Computed values

At the r²SCAN level, Zr2VPtN (zirconium vanadium platinum nitride) in P4/mmm, No. 123 shows an absorption of a small sphere in water (400 to 700 nm) of 13 μm²/μm³ and an absorption of a small sphere in water (700 to 1350 nm) of 5.0 μm²/μm³. According to r²SCAN+rVV10, BaPdAuBi2 intermetallic in P2_1/m, No. 11 has an absorption of a small sphere in water (400 to 700 nm) of 21 μm²/μm³ and an absorption of a small sphere in water (700 to 1350 nm) of 7.6 μm²/μm³. According to r²SCAN, Ce2MgNi2 intermetallic in P4/mbm, No. 127 has an absorption of a small sphere in water (400 to 700 nm) of 14 μm²/μm³ and an absorption of a small sphere in water (700 to 1350 nm) of 5.2 μm²/μm³. According to r²SCAN, MgHfPdAg intermetallic in F-43m, No. 216 has an absorption of a small sphere in water (400 to 700 nm) of 25 μm²/μm³ and an absorption of a small sphere in water (700 to 1350 nm) of 6.9 μm²/μm³. According to r²SCAN, Mg9Si5 in R-3c has an absorption of a small sphere in water (400 to 700 nm) of 6.1 μm²/μm³ and an absorption of a small sphere in water (700 to 1350 nm) of 1.2 μm²/μm³. At the r²SCAN level, Sr2Zn3Si (strontium zinc silicide) in Fmmm, No. 69 shows an absorption of a small sphere in water (400 to 700 nm) of 32 μm²/μm³ and an absorption of a small sphere in water (700 to 1350 nm) of 5.7 μm²/μm³. At the r²SCAN level, SrAg3In intermetallic in Imma, No. 74 shows an absorption of a small sphere in water (400 to 700 nm) of 33 μm²/μm³ and an absorption of a small sphere in water (700 to 1350 nm) of 3.1 μm²/μm³. According to r²SCAN, NdB2C2 in P4/mbm, No. 127 has an absorption of a small sphere in water (400 to 700 nm) of 21 μm²/μm³ and an absorption of a small sphere in water (700 to 1350 nm) of 19 μm²/μm³. According to r²SCAN, Mg3Pd4In intermetallic in I4/mmm, No. 139 has an absorption of a small sphere in water (400 to 700 nm) of 37 μm²/μm³ and an absorption of a small sphere in water (700 to 1350 nm) of 2.3 μm²/μm³. At the r²SCAN level, Ag2Ga13 in R-3m shows an absorption of a small sphere in water (400 to 700 nm) of 7.6 μm²/μm³ and an absorption of a small sphere in water (700 to 1350 nm) of 2.6 μm²/μm³. At the r²SCAN level, NiCuZnAl intermetallic in P4mm, No. 99 shows an absorption of a small sphere in water (400 to 700 nm) of 23 μm²/μm³ and an absorption of a small sphere in water (700 to 1350 nm) of 3.7 μm²/μm³. According to r²SCAN+rVV10, NiSe in R-3m has an absorption of a small sphere in water (400 to 700 nm) of 34 μm²/μm³ and an absorption of a small sphere in water (700 to 1350 nm) of 7.8 μm²/μm³.